Simulation summary

[RPBE + harmonic transition-state theory on rescaled r2SCAN geometries and vibrations] TiSi2 (Fddd), C migration by the interstitial mechanism, with a the shortest axis and c the longest, in the fastest direction, along [100], under 1 bar each of CH4 and H2, as if the solution stayed dilute and no compound formed (remark: not checked against measurements): log10 permeability in atoms/(m·s) at 100 °C = -25.3, log10 permeability in atoms/(m·s) at 400 °C = -1.7, log10 permeability in atoms/(m·s) at 800 °C = 9.5
[ωB97M-V//ωB97X-D3(BJ)] gaseous GaMe2(NHMe2), name: (dimethylamine)dimethylgallium (remark: not checked against measurements): adiabatic EA (anion relaxes to weakly associated fragments) = 0.59 eV
[r2SCAN+rVV10] HfO2 (polar orthorhombic, No. 29) doped with La and Nb on 3.12% and 3.12% of the cation sites respectively, σ = 0, one Hf30LaNbO64 SQS supercell, coherent polarization reversal with polar/spacer layer exchange (remark: this method missed its lab check; another path to the same state is lower; real films switch at far lower fields): ideal coercive field from the steepest point of the switching energy profile, forward = 14.5 MV/cm, homogeneous-switching coercive field from the path's steepest slope, backward = 15.3 MV/cm
[LAK on r2SCAN geometries] am-InGaZnO4, Zn atom (bonded to 4 O; to 5 O without the defect; 3.72 Å from the defect) at an O vacancy (charge +2; the missing O was bonded to 2 In, 1 Ga and 1 Zn; nearest metals Ga at 2.1 Å, In at 2.4 Å, Zn at 2.6 Å, In at 2.8 Å and Zn at 3.2 Å) (remark: such values missed their lab check; a learned potential made the glass; includes a lasting rearrangement of the glass): ⁶⁷Zn quadrupolar coupling constant C_Q = 25.1 MHz
[PBE0-D3(BJ)/SMD//B3LYP-D4 with no outer waters] aqueous conversion of [Sr(C6H4O2)(H2O)6] (distorted dodecahedral, singlet, ligand bound by 2 phenolic O) to [Sr(C6H5O2)(OH)(H2O)6] (capped square antiprismatic, singlet, ligand bound by 1 phenolic O and 1 phenolic OH, protonated at coordinated phenolic O), balanced by liquid water; ligand, in any protonation state: catecholate (remark: not checked against measurements): standard free energy change ΔG° at 25 °C = 29.6 kJ mol⁻¹
[harmonic transition-state theory on r2SCAN+rVV10//rev-vdW-DF2] CH2C(ads) → CHC(ads) + H(ads) on Si-terminated Mo5Si3(110) (remark: the same calculation in rev-vdW-DF2 missed its lab check on barriers; the barrier may be too low, as DFT didn't follow the whole path): log10 k_fwd (s⁻¹) at 200 °C = 2.0, log10 k_fwd (s⁻¹) at 300 °C = 4.0, log10 k_fwd (s⁻¹) at 400 °C = 5.4, log10 of the reverse rate coefficient in s⁻¹ per surface site at 300 °C, for unit coverages of the reacting species = 5.3
[r2SCAN+rVV10] HCl-covered rutile TiO2(110) (0.9 HCl/nm², initially bare), 1.15 nm² surface cell (remark: sensitive to the slab's thickness): mean Bader charge of added H bonded to 1 O = 0.62 e, mean H-O bond length for added H bonded to 1 O = 0.971 Å
[ωB97X-D3(BJ)] gas-phase TS for protolytic formation of SiCl3OCHO from SiCl4 and HCOOH with release of HCl, singlet PES: imaginary frequency magnitude = 214 cm-1, sum of Hirshfeld atomic charges Σq over the fragment from reactant 1 = -0.21 e
[PBEsol with a finer k-mesh on r2SCAN+rVV10 geometries] a shorted capacitor of polar (Pca21) Hf0.5Zr0.5O2 (111) between Ru(0001) electrodes, 6 cation planes thick, ordered alloy, hcp Ru strained to fit the film, abrupt single-domain model, polarization counted from cubic fluorite, with 1 O removed for each outermost cation at its top interface, at the top electrode (remark: the same calculation in r2SCAN+rVV10 missed its lab check; includes any change in the interface's bonding): Φ_n(P away from electrode) − Φ_n(P toward electrode) = 0.11 eV
[optB88-vdW//rev-vdW-DF2] TaF4(ads) → TaF3(ads) + F(ads) on Al-terminated Al3Ta(110) (remark: this method puts whole depositions too far uphill): Δ_rE for separately adsorbed species = 0.24 eV
[transition-state theory on r2SCAN+rVV10] amorphous Si3N4 with 4.3 NH2 and 4.3 NH per nm², HfCl4 adsorbed on a full inhibitor layer of acetic acid (bound by AcOH + NH2* → C2H3O2* + NH3; 4.3 per nm²), 1.16 nm² cell, gas at 10 Pa (remark: not checked against measurements; one patch of a glass that a learned potential made; the slab has a lower form; with estimated vibrations): log10 of the equilibrium fractional coverage by the intact molecule at 250 °C, ignoring reactions = 0.0
[RPBE on r2SCAN+rVV10 geometries] one Sb atom on suspended graphene bearing a triple-vacancy defect (remark: not checked against measurements; leaving the opening costs more): through-sheet diffusion barrier from where the atom lands = 2.34 eV
[HISS] a Ga dangling bond (backed by two As and one O) near the interface of Al2O3 on cation-terminated In0.5Ga0.5As(001), 0.5 Å into the In0.5Ga0.5As from interface 2, the lower cation-terminated (001) face of In0.5Ga0.5As against Al2O3, total charge 0, reaction: Ga-H + H′2 → Ga-H′ + HH′ (remark: one path at one site in one model; not checked against measurements): reverse reaction barrier = 0.88 eV
[r2SCAN+rVV10] amorphous MoO3 with an OH density of 4.1 nm⁻², as a model of native Mo oxide, HfCl4 adsorbed on a full inhibitor layer of (dimethylamino)trimethylsilane (bound by SiMe3(NMe2) + H* → SiC3H9* + C2H7N; 2.7 per nm²), less one molecule per cell,, 1.46 nm² supercell (remark: not checked against measurements; one patch of a glass that a learned potential made): molecular adsorption energy (negative if bound) = -1.18 eV
[transition-state theory on r2SCAN+rVV10 (no better than guessing on published processes)] bare Mo(110) versus amorphous Si3N4 with 4.3 NH2 and 4.3 NH per nm², initial uptake of MoCl5 after the inhibitor pivalic acid (100 Pa; a layer with a one-molecule gap in each cell wherever it stays), precursor at 10 Pa (remark: this method missed its lab check on sticking probabilities; first steps on ideal surfaces, not a film's selectivity; one patch of a glass that a learned potential made; the slab has a lower form; this approach missed its lab check on selectivity; uptake on Si3N4 is rough): base-10 logarithm of the uptake rate on Mo(110) relative to Si3N4 at 250 °C = 1.7
[rev-vdW-DF2] Ru4 cluster on freestanding monolayer MoS2 with one in 16 top S atoms missing, most stable structure located, not reacted with the substrate (remark: the same calculation in r2SCAN+rVV10 missed its lab check; each separated part has a vacancy of its own; rests on an intact structure that is metastable against reacting with the surface): island binding energy per atom with respect to well-separated adatoms (> 0 if bound) = -0.10 eV, adatom detachment energy (one atom, final state an isolated adatom) = 0.11 eV, splitting energy into 2-atom + 2-atom adsorbed clusters = 0.46 eV
[PBEsol + a wind-force scattering model] niobium silicide (NbSi2) (P6222), jump of one matrix niobium atom into an adjacent vacant niobium site, 3.25 Å hop along (0.5, 0, -0.33) in fractional coordinates (remark: the same calculation in r2SCAN missed its lab check; its sign is often wrong in transition metals): wind effective valence times resistivity, K, with the current parallel to the atomic jump (negative sign for a wind force along the electron flow) = -343 μΩ-cm
[rev-vdW-DF2] MoOI2 adsorbed on Mo(111) (remark: this method missed its lab check on binding energies; a bond is so stretched that an adsorbate may be little more than its pieces): harmonic-oscillator adsorption free energy at 10 Pa, 200 °C = -5.83 eV, harmonic-oscillator adsorption free energy at 10 Pa, 300 °C = -5.52 eV, harmonic-oscillator adsorption free energy at 10 Pa, 400 °C = -5.22 eV
[ωB97M-V//ωB97X-D3(BJ)] dissociative electron attachment to gas-phase GaI3 yielding I⁻ and GaI2 (remark: not checked against measurements): thermodynamic threshold (T = 0 K) = -0.25 eV
[ωB97M-V//ωB97X-D3(BJ)] gaseous CoF2(OH), name: difluoro(hydroxo)cobalt (remark: not checked against measurements; a ground state's spin is unsure): adiabatic ionization energy = 11.58 eV
[r2SCAN+rVV10] amorphous HfO2 surface with an OH density of 6.7 nm⁻², reaction MoCl5 → MoCl4* + Cl* at a full inhibitor layer of acetic acid (bound by AcOH + OH* → C2H3O2* + H2O; 6.7 per nm²), 1.19 nm² supercell (remark: not checked against measurements; from a constrained structure, not a true saddle; one patch of a glass that a learned potential made): saddle-point energy relative to the isolated reactants = 3.69 eV, energy barrier with respect to the adsorbed state = 5.05 eV, transition-state energy difference between the inhibited and uninhibited surfaces (inhibited − uninhibited, each at its best site) = 6.26 eV
[r2SCAN-D4//ωB97X-D3(BJ)] gas-phase conversion of SiH2Cl2 to SiHCl2NHNH2 via protonolysis by N2H4 with release of H2: heat of reaction ΔH at 298 K = -69.1 kJ mol⁻¹
[HISS] α-Al2O3 (R-3c), point defect P(O), total magnetic moment 1 μB for q = 0 and 0 μB for q = -1 (remark: such values missed their lab check): PL FWHM (0 K, electron capture, initial charge 0) = 0.75 eV, photoluminescence linewidth at 0 K for recombination of a valence-band hole with the defect in charge state -1 = 0.73 eV
[r2SCAN+rVV10] α-PbO2-type TiO2 with 2 Al substituted for Ti and 1 O vacancy per 12 formula units, relaxed to zero stress, lowest-energy configuration sampled (remark: this method missed its lab check; these methods wrongly put other TiO2 phases below rutile; the α-PbO2-type cell's phonons weren't tested): total-energy difference (this phase minus rutile) = 2.6 meV per formula unit
[r2SCAN meta-GGA] amorphous indium zinc oxide with an atomic In:Zn ratio of 1:3, Zn atom (bonded to 4 O; 2.22 Å from the defect) at interstitial H (charge -1; as a hydroxyl; nearest metals Zn at 2.2 Å, In at 2.4 Å, Zn at 2.5 Å, In at 2.6 Å and Zn at 2.6 Å) (remark: not checked against measurements; a learned potential made the glass; it may ionize in a larger cell; metals trap two of the electrons, and in HSE06 such forms are almost never as stable as charge +1; includes a lasting rearrangement of the glass; without the cell's charged background, about 0.2 eV higher per unit of positive charge; with the core hole its sign may differ): Zn 1s binding energy shift in the initial-state approximation, relative to the Zn mean in the pristine film = -0.10 eV, Zn 1s BE shift (initial state only, same atom, defective minus pristine) = -0.02 eV
[ωB97X-D3(BJ)] gaseous GeCl2(OH)2, name: dichlorodihydroxygermane: germanium–chlorine distance (centre to ligand) = 2.126 Å, germanium–oxygen distance (centre to ligand) = 1.743 Å, Cl-Ge-Cl bond angle = 108 deg, Cl-Ge-O bond angle (min.) = 109 deg, maximum bond angle θ(Cl-Ge-O) = 112 deg, O-Ge-O bond angle = 106 deg
[PBEsol on r2SCAN geometries] an extra Zn atom in amorphous TaC, relaxed from the largest voids, mean over sites (remark: the same calculation in r2SCAN missed its lab check; a learned potential made the glass; the glass settled further at some sites; other atoms move most in some hops; single hops understate the barrier to diffusion): migration barrier of the lowest-energy single hop, relative to its starting site = 1.75 eV, transition-state solution energy for the easiest hop, relative to bulk zinc = 1.69 eV
[rev-vdW-DF2] reaction SiHOC(CH3)(CHC(CH3)(O))* → acac* + SiH* on Ni/Si-terminated NiSi(010) (axes b < a < c), acac: acetylacetonate: O-Si bond length in the transition state (breaking bond) = 2.32 Å, modulus of the imaginary harmonic frequency of the transition structure on a rigid slab = 59 cm-1, Q_ads^TS (Bader, net) = -1.78 e, zero-point energy correction to the forward activation energy = -0.02 eV
[r2SCAN+rVV10] free-standing ZrO2 slab (parent phase: polar orthorhombic Pca21, orientation: (100), cation layers: 6), Gd-doped in the outermost cation plane, 2 Zr replaced and 1 O removed per 1×2 cell of 51 Å², no adsorbates, polar axis c (remark: not checked against measurements; the doped film is only metastable): mean effective coordination number (ECoN) of Gd = 4.55, average nearest-neighbor bond length of Gd = 2.225 Å, mean Bader charge q_B of gadolinium = 2.08 e, shortest Gd–Gd distance = 4.17 Å, separation of the closest Gd–V_O pair = 2.11 Å, change in bond vectors far from the dopant atoms (mean) = 0.03 Å
[DFT-LDA] BaTiO3 with the defect pyrochlore structure, zero applied stress (remark: not checked against measurements; the defect-pyrochlore cell is probably only metastable; the defect-pyrochlore cell's phonons weren't tested): E − E_perovskite = 1794.6 meV per formula unit
[PBE0-D3(BJ) on r2SCAN+rVV10 geometries] CH2-bridged OSG (SiCOH) with CH2 at 25% of the bridging sites (modeled as Si32C16O48H32), one Ar atom, at the bottleneck of one simulation cell, in a ring of 8 Si, 2 C and 6 O atoms, centered 1.72 Å from the nearest atom of the unperturbed glass, shortest contact Ar–H 2.66 Å (remark: not checked against measurements; the glass is a bond-switching model): activation energy of permeability (peak of the lowest-barrier path across the glass, gas-phase reference) = 0.69 eV, diffusion barrier (highest point on the lowest-barrier path through the glass, relative to the lowest-energy site) = 0.90 eV
[r2SCAN on r2SCAN+rVV10 geometries] pristine CoSi2(111) terminated by a complete Si–Co–Si triple layer, reacted HCOOH (split into OH (on Si) and CHO (on Co and Si)), surface coverage 0.91 nm⁻² (remark: other products may be lower): work function (WF) of the surface with the adsorbed species = 4.99 eV